Computed values

Within PET-MAD-S 1.6+D3(BJ) (machine-learned potential), the (001) surface of IrSbAs (P21/c) (14.7 Å film) is found to have a surface energy γ of 1.52 J m⁻².
Within DFT-HSE06, the (11-20) surface of Ni6In2SnSb (P-6m2) (6.2 Å film) (remark: doubtful: it includes the strain energy of another functional's geometry) is found to have a surface energy γ of 1.20 J m⁻².
Within PET-OMAD-S (machine-learned potential), the neutral point defect V(Pd) in Ca2Pd3Si (R-3m, #166) (24-atom supercell, elemental reference states) is found to have a defect formation enthalpy ΔH_f of 1.99 eV.
Within GAM, the (10-11) ScInO surface (R-3m, #166) (11.8 Å thin film) (remark: doubtful) is found to have a density of states within about 0.2 eV of the Fermi energy of 0.298 states/eV per atom.
ordered LaPt2Ge0.5Si1.5 (P-4m2, #115) was studied in r2SCAN+SOC, where its density of states within about 0.4 eV of the Fermi energy equals 0.469 states/eV per atom.
the (111) Y6Al2O surface (Fm-3m, #225) (16.4 Å thin film) was studied in DFT-PBEsol, where its work function equals 3.61 eV.
Sc3GaO (Cmcm, #63) was studied in WC, where its density of states within about 0.4 eV of the Fermi energy equals 0.705 states/eV per atom.
The (010) surface of Cd2ZnS2Te (Cm) (8.3 Å film) was studied in DFT-r2SCAN, where its valence band maximum below the vacuum level equals 5.94 eV.
The (110) surface of MgTiIrAl (F-43m) (17.5 Å film) was studied in DFT-r2SCAN, where its work function equals 4.12 eV.
Within DFT-PBEsol, the neutral point defect V(Li) in LiBaBi (P6_3/mmc, #194) (supercell size: 24 atoms) (remark: doubtful) is found to have a net magnetic moment of the simulation cell (spin only) of 0.246 μB and a max. atomic spin moment m_s of 0.020 μB.
the (10-10) Mg3RuPd2Sn3 surface (P-62m, #189) (6.6 Å thin film) was studied in HISS, where its work function equals 4.30 eV.
the (100) CeNi2Si2 surface (I4/mmm, #139) (4.0 Å thin film) was studied in DFT-r2SCAN (remark: doubtful: it includes the strain energy of another functional's geometry), where its surface energy γ equals 1.77 J m⁻².